r²SCAN+SOC predicts that rhombohedral MgCd2Hg2Se5 (R3m) (remark: doubtful: the gap is so narrow that the bands may be inverted) has an electron effective mass m* of 0.05 m₀.